DFT results

A two-dimensional structure of ordered TaVSe1.5S0.5Te2 (cell parameters taken from Ta2Nb2Se3STe4) was studied in DFT-PBEsol, where its WF equals 5.14 eV.
Within DFT (LDA), a two-dimensional structure of LiC12 is found to have a WF of 3.65 eV.
A sheet of SbNbTe4 (+3% uniaxial strain in its plane, at right angles to a shortest lattice vector, other dimensions held) was studied in DFT (LDA), where its WF equals 4.74 eV.
A two-dimensional structure of ZrSeTe was studied in DFT-PBE, where its WF equals 4.88 eV.
Within DFT-PBEsol, a sheet of VSSe is found to have a WF of 5.29 eV.
A two-dimensional structure of molybdenum diselenide (+3% in-plane biaxial strain) was studied in hybrid DFT (HSE06) (remark: doubtful), where its WF equals 5.61 eV.
Within DFT-PBEsol, a sheet of TaS2 (-1.5% biaxial strain in its plane) is found to have a WF of 5.90 eV.
A sheet of NbMoTe4 (+2% biaxial strain in its plane) was studied in DFT (LDA), where its WF equals 5.33 eV.
Within rev-vdW-DF2, a two-dimensional structure of WAsBr is found to have a WF of 4.51 eV.
Within DFT (r2SCAN), a two-dimensional structure of GeBi2Te4 (+6% in-plane biaxial strain) (remark: doubtful) is found to have a WF of 5.76 eV.
A two-dimensional structure of GeIn2Te4 (-0.75% in-plane biaxial strain) was studied in DFT (LDA), where its WF equals 5.36 eV.
Within DFT (r2SCAN), a two-dimensional structure of WNbTe4 (+1% in-plane biaxial strain) is found to have a WF of 5.04 eV.